DFT results

We ran G0W0 from r2SCAN, before the exciton on C6N4Se2Cl2 (P4_2/m) and found that its theoretical QP gap Eg (G₀W₀, no e–h interaction) is 1.91 eV.
When AuSe2 (P-3m1) is calculated with optB86b-vdW, the ΔEf is 0.00 eV per atom.
We ran r2SCAN on AgHf2O3(BO3) (C2/c) and found that its V/N is 11.3 Å³/atom.
We ran r2SCAN on the VMn7C(111) surface (P4/mmm) and found that its surface energy γ is 1.74 J/m^2.
We ran r2SCAN on NbMn3Al8 (Pmmm) and found that its volumetric mass density is 4.49 g cm⁻³, its energy above the convex hull of competing phases is 131 meV/atom, its cohesion energy is 3.96 eV per atom and its density of states at the Fermi energy is 0.49 per eV per atom.
We ran HSE06 on CoBr2 (cobalt bromide) (Pna2_1) and found that its net spin moment is 0.00 Bohr magnetons per atom.
When Zn5FeScO8 (R3m) is calculated with r2SCAN+U, the ΔEf is -2.07 eV per atom.
When Ru3Se5F2 (Cm) is calculated with r2SCAN+rVV10, the volumetric mass density is 7.26 g cm⁻³, the energy above the convex hull of competing phases is 61 meV/atom, the cohesion energy is 4.37 eV per atom and the density of states at the Fermi energy is 0.06 per eV per atom.
When CoGa2VTe6 (P-3m1) is calculated with r2SCAN+rVV10, the volumetric mass density is 6.21 g cm⁻³, the energy above the convex hull of competing phases is 58 meV/atom, the cohesion energy is 3.43 eV per atom and the density of states at the Fermi energy is 0.37 per eV per atom.
We ran r2SCAN on HgMnS2 (C2/m) and found that its net spin moment is 0.00 Bohr magnetons per atom.
We ran r2SCAN on Fe3IrCd (P4/nmm) and found that its maximum local moment m_max is 3.08 Bohr magnetons, its magnetisation μ0M is 1.48 T, its abs(P(EF)) is 37 % and its energy gain of the FM state over the most stable alternative spin configuration is 5 meV per magnetic atom.
When BaLaMnF7 (Pna2_1) is calculated with r2SCAN+U, the ΔEf is -3.94 eV per atom.